DFT results

| Compound | Symmetry | Case | Method | Result |
|---|---|---|---|---|
| MgTi$_{2}$O$_{2}$(PO$_{4}$)$_{2}$ | P2$_{1}$/c, No. 14 | N-for-O substitution (N$_{O}$), site 4e at 0.26 0.51 0.18 | r2SCAN with HSE06 band edges | emission width at 300 K (electron capture at charge 0) 0.80 eV |
| Ca6HfO8 | Fm-3m | neutral Ca vacancy, Ca-rich | DFT-r2SCAN | defect formation energy 9.51 eV |